ordered Cd0.5Zn0.5I2 (space group I-4, #82), gap: HSE06, wavelength: 193, period: 100, width: 30, height: 150 by r2SCAN with the gap of HSE06, with independent particles → Re(ñ) of the film at 193 nm 2.34, film extinction coefficient at 193 nm 0.80
r-BN (space group R3m, #160), gap: G0W0, wavelength: 193, period: 100, width: 30, height: 150 by r2SCAN with the gap of G0W0@r2SCAN, with independent particles → Re(ñ) of the film at 193 nm 2.52, film extinction coefficient at 193 nm 0.00
Ge4SiO4TeSe5 (space group P-4, #81), gap: G0W0, wavelength: 193, period: 100, width: 30, height: 150 by r2SCAN with the gap of G0W0@r2SCAN, with independent particles → Re(ñ) of the film at 193 nm 2.49, film extinction coefficient at 193 nm 0.84
GaSnNbO6 (space group I-4, #82), gap: HSE06, wavelength: 193, period: 100, width: 30, height: 150 by r2SCAN with the gap of HSE06, with independent particles → Re(ñ) of the film at 193 nm 2.07, film extinction coefficient at 193 nm 1.20